Task: estimate the DFT-r2SCAN result for the (11-1) surface of LiInSn2Se6 (Cc).
Answer: surface energy per unit area 0.2 J/m^2

Task: estimate the DFT-r2SCAN result for the (110) surface of A15 V3Sb (Pm-3n).
Answer: surface energy per unit area 2.3 J/m^2

Task: estimate the r2SCAN+rVV10 result for the CdZn2Te3(22-1) surface (Cc).
Answer: surface energy per unit area 0.5 J/m^2

Q: What does DFT-r2SCAN give for the NaScTe2(10-14) surface (R-3m)?
A: The surface energy per unit area is 0.3 J/m^2.

Task: estimate the DFT-r2SCAN result for the Ti5Sn2C3(01-12) surface (R-3m).
Answer: surface energy per unit area 1.7 J/m^2

Q: What does DFT-r2SCAN give for the Bi24O33(AsO4)2(101) surface (P222)?
A: The surface energy per unit area is 0.6 J/m^2.

Task: estimate the DFT-r2SCAN result for the Sc4Zn3Ga(12-38) surface (R-3m).
Answer: surface energy per unit area 1.5 J/m^2

Task: estimate the r2SCAN+rVV10 result for the In2SbAs(110) surface (I-42d).
Answer: surface energy per unit area 0.6 J/m^2

Q: What does DFT-r2SCAN give for the (10-11) surface of Sc2AlB2 (P-6m2)?
A: The surface energy per unit area is 1.5 J/m^2.

Task: estimate the r2SCAN+rVV10 result for the MgCd2Te3(13-3) surface (Cc).
Answer: surface energy per unit area 0.4 J/m^2

Task: estimate the r2SCAN+rVV10 result for the KLi2As(011) surface (Pmmn).
Answer: surface energy per unit area 0.5 J/m^2

Q: What does DFT-r2SCAN give for the Ca2La2MgTi3O12(010) surface (P1)?
A: The surface energy per unit area is 1.3 J/m^2.